Task: estimate the DD-PBE0 on HSE06 geometries result for a Cr atom occupying an Al lattice site in w-AlN (charge +2, spin 1/2, about Cs symmetry, nucleus: Al with 4 N at 1.87 to 1.97 Å, 3.16 Å from the atom with the most spin, mean of 2 alike) (remark: the isotropic part lacks core polarization).
Answer: ²⁷Al isotropic hyperfine coupling constant 12.8 MHz and axial part b of the aluminum-27 hyperfine interaction (A∥ = A_iso + 2b) 1.42 MHz

Task: estimate the r2SCAN+rVV10 result for ruthenocene on a clean ruthenium (10-10) surface (non-dissociative adsorption, θ = 1.09 nm⁻²) (remark: at best metastable, as a reacted form is lower in r2SCAN+rVV10).
Answer: adsorbate net charge from Bader analysis -0.04 e and work function change upon adsorption -1.25 eV

Task: estimate the ωB97X-D3(BJ) result for the transition structure for gas-phase O-atom transfer, Rh(CH2CHCH2)(CO)2 + N2O → RhO(CH2CHCH2)(CO)2 + N2 (singlet PES).
Answer: r(N–O) for the bond being broken 1.66 angstrom, MBO of the breaking N–O bond 0.51, distance between the Rh and O atoms of the bond being made 2.19 angstrom and Rh–O Mayer bond order (forming bond) 0.55

Q: What does DFT-HSE06 give for a defect pair of a Sc atom occupying a Zr lattice site and a Sc atom occupying a Zr lattice site in monoclinic O2Zr (space group P21/c, No. 14) (ground-state configuration in each charge state) (remark: the pair may not be bound; not checked against measurements)?
A: The lowest principal value of the defect elastic dipole, q = -2, Fermi energy at the valence-band maximum (expansion positive) is -4.6 eV, the elastic dipole tensor, middle principal component, q = -2, EF at VBM, positive if the defect expands the lattice is -2.1 eV and the largest elastic dipole eigenvalue at charge -2, Fermi energy at the valence-band maximum (positive if the lattice expands) is 5.7 eV.

Task: estimate the ωB97M-V with measured sublimation enthalpies and rev-vdW-DF2's formation energy of the solid result for the reaction Ni(iPr-amd)2(g) + 3 AlH3(N(CH3)3)(g) → NiAl3(s) + 2 CH3CH(CH3)NC(CH3)NC(CH3)CH3(g) + 3 N(CH3)3(g) + 11/2 H2(g) (iPr-amd: N,N'-diisopropylacetamidinate) (remark: this method missed its lab check).
Answer: ΔHr at 298 K -0.54 eV

Q: What does PBEsol on r2SCAN geometries give for an Si atom inserted into amorphous Ru72B28 (optimized from starting points in the largest free-volume pockets, avg. over sites) (remark: the same calculation in r2SCAN missed its lab check; a learned potential made the glass; single hops understate the barrier to diffusion)?
A: The smallest single-jump activation barrier is 1.29 eV.

Task: estimate the r2SCAN molecular dynamics result for one impact of a neutral 25 eV Ar atom on W(110) with 14.2 nm⁻² of F added to the clean surface (incident along the normal, on a line that passes 1.68 Å from F 1.6 Å above the top and 1.37 Å from F 1.3 Å above the top, slab temperature 0 K, depth below the host's uppermost atom (above it counts as negative)) (remark: one trajectory, not a mean).
Answer: slab KE at t = 44.2 fs 8.97 eV, slab KE at t = 63.5 fs 10.33 eV, slab KE at t = 77.5 fs 8.18 eV, slab KE at t = 90.9 fs 5.86 eV, slab KE at t = 103.8 fs 5.58 eV and slab KE at t = 116.7 fs 5.43 eV

Q: What does HSE06 on r2SCAN geometries give for an O atom (bonded to 3 In; to 4 In without the defect; 3.64 Å from the defect) at an O vacancy holding two H (charge 0; as two H on metals; the missing O was bonded to 2 In and 1 Ga; nearest metals In at 1.8 Å, Ga at 2.0 Å, In at 2.9 Å, Zn at 3.1 Å and In at 3.3 Å) in a-InGaZnO (In:Ga:Zn = 3:1:1) (remark: such values missed their lab check; a learned potential made the glass; includes a lasting rearrangement of the glass)?
A: The nuclear quadrupole coupling constant C_Q of ¹⁷O is 3.54 MHz.